formula & symmetry & case & theory & volume [Å³ per atom] \\
\hline
MgZnO2 & Pna21 & - & LDA & 11.6 \\
In2GaTe2S & P4mm & at 1 GPa & r²SCAN+D3(BJ) & 27.6 \\